With GAM, we obtain for a (100) slab of Cs2RbMnO4 (Imm2, No. 44) (15.7 Å thin film) an ionization potential (IP) of 2.65 eV.